First-principles data

Within PBEsol, rhombohedral MgGeN₂ (R3m) is found to have an elastic stiffness coefficient c33 of 300.0 GPa, an elastic stiffness coefficient c44 of 51.83 GPa, a ν_VRH of 0.284, an isotropic aggregate VP of 7.300 km/s, a vt (polycrystal) of 4.011 km/s and a θD from the mean sound velocity of 581.8 K.

trigonal K₂Pb₂Si₂O₇ (P3̄) was studied in PBE, where its elastic stiffness coefficient c33 equals 57.11 GPa, its elastic stiffness coefficient c44 equals 13.22 GPa, its ν_VRH equals 0.273, its isotropic aggregate VP equals 3.731 km/s, its vt (polycrystal) equals 2.086 km/s and its θD from the mean sound velocity equals 267.8 K.

trigonal Ti₂HfCN₂ (P3̄m1) was studied in PBEsol, where its elastic stiffness coefficient c33 equals 488.7 GPa, its elastic stiffness coefficient c44 equals 207.4 GPa, its ν_VRH equals 0.214, its isotropic aggregate VP equals 7.827 km/s, its vt (polycrystal) equals 4.721 km/s and its θD from the mean sound velocity equals 714.9 K.

trigonal Ga₃PAsSb (P3m1) was studied in PBEsol, where its elastic stiffness coefficient c33 equals 137.5 GPa and its elastic stiffness coefficient c44 equals 34.82 GPa.

Within PBE, IrRhNiAl3 (P4mm) is found to have an elastic stiffness coefficient c33 of 221.3 GPa and an elastic stiffness coefficient c44 of 117.5 GPa.

hexagonal YAuZn₄ (P6/mmm) was studied in PBE, where its elastic stiffness coefficient c33 equals 108.0 GPa, its elastic stiffness coefficient c44 equals 17.71 GPa and its ν_VRH equals 0.350.

Within PBEsol, trigonal Zr₂VN₃ (P3̄m1) (remark: doubtful) is found to have an elastic stiffness coefficient c33 of 445.9 GPa, an elastic stiffness coefficient c44 of 200.8 GPa and a ν_VRH of 0.262.

Within PBEsol, tetragonal NiCuAl₂ (P4/mmm) is found to have an elastic stiffness coefficient c33 of 188.8 GPa, an elastic stiffness coefficient c44 of 117.6 GPa, a ν_VRH of 0.301, an isotropic aggregate VP of 6.405 km/s, a vt (polycrystal) of 3.419 km/s and a θD from the mean sound velocity of 493.0 K.

Within LDA, Sn2SSeTe2 (P3m1) is found to have an elastic stiffness coefficient c33 of 36.33 GPa, an elastic stiffness coefficient c44 of 8.33 GPa and a ν_VRH of 0.340.

Ta2C (P-31m) was studied in PBEsol, where its elastic stiffness coefficient c33 equals 505.5 GPa, its elastic stiffness coefficient c44 equals 160.4 GPa, its ν_VRH equals 0.274, its isotropic aggregate VP equals 5.661 km/s, its vt (polycrystal) equals 3.161 km/s and its θD from the mean sound velocity equals 439.0 K.

rhombohedral ordered Sc₀.₆In₀.₄N (R3̄m) was studied in LDA, where its elastic stiffness coefficient c33 equals 392.8 GPa, its elastic stiffness coefficient c44 equals 101.2 GPa, its ν_VRH equals 0.255, its isotropic aggregate VP equals 7.770 km/s, its vt (polycrystal) equals 4.457 km/s and its θD from the mean sound velocity equals 655.0 K.

Within LDA, rhombohedral SnZnSe₂ (R3m) is found to have an elastic stiffness coefficient c33 of 40.33 GPa, an elastic stiffness coefficient c44 of 10.81 GPa and a ν_VRH of 0.272.

Within PBE, rhombohedral ordered Na₁.₅Li₀.₅SbNbO₆ (R3) is found to have an elastic stiffness coefficient c33 of 233.1 GPa, an elastic stiffness coefficient c44 of 78.26 GPa and a maximum zone-centre phonon frequency ω_max of the modelled cell of 837.5 cm^-1.

tetragonal LaNiBP (P4/nmm) was studied in PBEsol, where its elastic stiffness coefficient c33 equals 223.8 GPa and its elastic stiffness coefficient c44 equals 24.03 GPa.

Within PBE, Ge3SnSi2N8 (R-3m) is found to have an elastic stiffness coefficient c33 of 493.8 GPa, an elastic stiffness coefficient c44 of 154.6 GPa, a maximum zone-centre phonon frequency ω_max of the modelled cell of 813.9 cm^-1, a ΔE_mix vs. R3̄m Ge₃Si₃N₈ and R3̄m Ge₃Sn₃N₈ of 84.32 meV/atom, a ν_VRH of 0.202 and a Vickers hardness (empirical model) of 25.35 GPa.

Within LDA, rhombohedral BiSbTeSe₂ (R3m) is found to have an elastic stiffness coefficient c33 of 54.61 GPa, an elastic stiffness coefficient c44 of 33.35 GPa, a maximum zone-centre phonon frequency ω_max of the modelled cell of 182.9 cm^-1 and a ν_VRH of 0.247.

Within PBEsol, hexagonal ordered LaNi₄Al₀.₅Ga₀.₅ (P6̄m2) is found to have an elastic stiffness coefficient c33 of 276.7 GPa, an elastic stiffness coefficient c44 of 63.84 GPa, a maximum zone-centre phonon frequency ω_max of the modelled cell of 366.9 cm^-1, a ΔE_mix vs. P6̄m2 LaNi₄Al and P6̄m2 LaNi₄Ga of 0.052 meV/atom, a ν_VRH of 0.310 and an isotropic aggregate VP of 5.243 km/s.

Within LDA, rhombohedral HfGeSi₄N₈ (R3m) is found to have an elastic stiffness coefficient c33 of 527.9 GPa, an elastic stiffness coefficient c44 of 172.0 GPa, a maximum zone-centre phonon frequency ω_max of the modelled cell of 934.4 cm^-1, a ΔE_mix vs. R3m GeSi₂N₄ and R3m HfSi₂N₄ of 36.83 meV/atom, a ν_VRH of 0.223 and an isotropic aggregate VP of 9.142 km/s.

GeSb2Se2Te2 (R-3m) was studied in LDA, where its elastic stiffness coefficient c33 equals 83.12 GPa, its elastic stiffness coefficient c44 equals 54.25 GPa, its ν_VRH equals 0.265, its isotropic aggregate VP equals 3.930 km/s, its vt (polycrystal) equals 2.223 km/s and its θD from the mean sound velocity equals 248.2 K.

Within PBEsol, tetragonal WGeSi (P4/nmm) is found to have an elastic stiffness coefficient c33 of 441.8 GPa and an elastic stiffness coefficient c44 of 180.6 GPa.

Within PBEsol, tetragonal ordered CdS₀.₄Se₀.₄Te₀.₂ (I4̄m2) is found to have an elastic stiffness coefficient c33 of 62.75 GPa, an elastic stiffness coefficient c44 of 21.94 GPa, a ν_VRH of 0.365, an isotropic aggregate VP of 3.684 km/s, a vt (polycrystal) of 1.698 km/s and a θD from the mean sound velocity of 187.6 K.

Within PBEsol, CdZrSb2 (P3m1) is found to have an elastic stiffness coefficient c33 of 87.34 GPa, an elastic stiffness coefficient c44 of 22.27 GPa and a ν_VRH of 0.370.

Within PBEsol, tetragonal ordered AlP₀.₂₅As₀.₇₅ (I4̄2m) is found to have an elastic stiffness coefficient c33 of 112.6 GPa, an elastic stiffness coefficient c44 of 53.20 GPa, a ν_VRH of 0.271, a Vickers hardness (empirical model) of 6.174 GPa, an isotropic aggregate VP of 6.201 km/s and a vt (polycrystal) of 3.473 km/s.

Within PBEsol, trigonal HfTa₂C₃ (P3̄m1) is found to have an elastic stiffness coefficient c33 of 565.0 GPa and an elastic stiffness coefficient c44 of 258.6 GPa.

Zr5CN4 (I4/mmm) was studied in PBE, where its elastic stiffness coefficient c33 equals 509.0 GPa and its elastic stiffness coefficient c44 equals 131.2 GPa.

Within PBEsol, trigonal Sn₂GeSeTe₂ (P3m1) is found to have an elastic stiffness coefficient c33 of 55.78 GPa, an elastic stiffness coefficient c44 of 35.67 GPa, a ν_VRH of 0.242, an isotropic aggregate VP of 3.531 km/s, a vt (polycrystal) of 2.060 km/s and a θD from the mean sound velocity of 224.4 K.

Within PBEsol, hexagonal Mg₄AsBr₅ (P6̄2m) is found to have an elastic stiffness coefficient c33 of 73.21 GPa, an elastic stiffness coefficient c44 of 14.79 GPa, a maximum zone-centre phonon frequency ω_max of the modelled cell of 301.7 cm^-1 and a ν_VRH of 0.356.

hexagonal ordered Hf₀.₅Zr₀.₅N (P6̄m2) was studied in PBE, where its elastic stiffness coefficient c33 equals 529.2 GPa and its elastic stiffness coefficient c44 equals 121.0 GPa.

trigonal MoSi₂C₃ (P3m1) was studied in PBE, where its elastic stiffness coefficient c33 equals 454.7 GPa and its elastic stiffness coefficient c44 equals 97.22 GPa.

Within PBE, tetragonal LuSi₂NbO₈ (I4̄m2) is found to have an elastic stiffness coefficient c33 of 448.0 GPa, an elastic stiffness coefficient c44 of 90.29 GPa, a ν_VRH of 0.293, an isotropic aggregate VP of 7.574 km/s, a vt (polycrystal) of 4.099 km/s and a θD from the mean sound velocity of 610.0 K.

rhombohedral ordered SnS₁.₅Se₀.₅ (R3̄m) was studied in PBEsol, where its elastic stiffness coefficient c33 equals 86.12 GPa, its elastic stiffness coefficient c44 equals 24.18 GPa, its ν_VRH equals 0.234, its isotropic aggregate VP equals 3.931 km/s, its vt (polycrystal) equals 2.316 km/s and its θD from the mean sound velocity equals 265.0 K.

Within PBE+D3(BJ), In4Se3S (R3m) is found to have an elastic stiffness coefficient c33 of 34.76 GPa, an elastic stiffness coefficient c44 of 10.66 GPa, a maximum zone-centre phonon frequency ω_max of the modelled cell of 255.9 cm^-1 and a ν_VRH of 0.272.